Calculated properties

crystal  symmetry  method  result
LiMgIn2  I-4m2  r²SCAN  calculated density 4.98 g cm⁻³; cohesive energy E_c 2.23 eV per atom; DOS(E_F) 0.345 per eV per atom
Ba2ZnTeO6  No. 166  r²SCAN+rVV10  magnetization M 0.00 Bohr magnetons per atom